First-principles data

Calculations on a neutral Sb-on-Pt antisite (next to 11 Pt and 1 Sb) in Pt8Sb in I4/mmm (27-atom cell) with DFT-r2SCAN yield a density of states N(E) averaged over approximately EF ± 0.4 eV of 0.756 states/eV per atom.
With HSEsol, we obtain for the (100) surface plane of BiPO4 (bismuth phosphate) in Cmcm, No. 63 (7.0-Å-thick slab) a theoretical lowest direct band-gap energy E_dir of 5.733 eV.
With DFT-HSE06, we obtain for the (001) surface of BaAs2P in C2/m (13.5 Å film) a ⟨dNN⟩ of 2.510 Å, a geometric slab thickness excluding atomic radii of 11.87 Å and a shortest interatomic distance of 2.159 Å.
With DFT-PBEsol, we obtain for the (100) surface plane of Pt4Cu3Sn in I4/mmm, No. 139 (6.0-Å-thick slab) a workfunction of 5.0 eV.